DFT results

Hg3AsSe4I (space group P6_3mc, no. 186) by HSE06+D3 => calculated least direct gap 2.14 eV, density 7.52 g/cm³, energy above competing phases -14 meV/atom
UO2(OH)2·2H2O (space group P2_1/c, no. 14) by r2SCAN+rVV10 => calculated least direct gap 2.97 eV